* HfZrSe$_{4}$ (No. 119), uniaxial strain ε = +1.5% along [001]: GGA-PBE (remark: without LO-TO splitting) highest-frequency Γ mode without LO–TO splitting 196 cm^-1